First-principles data

Compound & Space group & Functional & Calculated energy difference ΔE_g between the smallest direct and fundamental band gaps using the optimally tuned (OT) hybrid [eV] \\
\hline
double perovskite Sr2YBiO6 & - & an optimally tuned hybrid (PBE-based, with a spin-orbit correction) & 0.23 \\
chalcopyrite AgInSe2 & I-42d & an optimally tuned hybrid (PBE-based, with a spin-orbit correction) & 0.00 \\
orthorhombic Mg2CdZn2S5 & Pmm2 & an optimally tuned hybrid (PBE-based, with a spin-orbit correction) & 0.00 \\
hexagonal KCuTe & P63/mmc & an optimally tuned hybrid (PBE-based, with a spin-orbit correction) & 0.00 \\
rhombohedral SrLaAlGeO6 & R3 & an optimally tuned hybrid (PBE-based, with a spin-orbit correction) & 0.00 \\
tetragonal CsCuWTe4 & I-4 & an optimally tuned hybrid (PBE-based, with a spin-orbit correction) & 0.36 \\
tetragonal Ta2O5 & I4/mmm & an optimally tuned hybrid (PBE-based, with a spin-orbit correction) & 0.48 \\
cubic Ca6HfO8 & Fm-3m & an optimally tuned hybrid (PBE-based, with a spin-orbit correction) & 0.00 \\
rhombohedral CaMgTe2 & R-3m & an optimally tuned hybrid (PBE-based, with a spin-orbit correction) & 0.90 \\
AgBiS2 & Fd-3m & an optimally tuned hybrid (PBE-based, with a spin-orbit correction) & 0.67 \\
monoclinic K2Zn3O4 & C2/c & an optimally tuned hybrid (PBE-based, with a spin-orbit correction) & 0.00 \\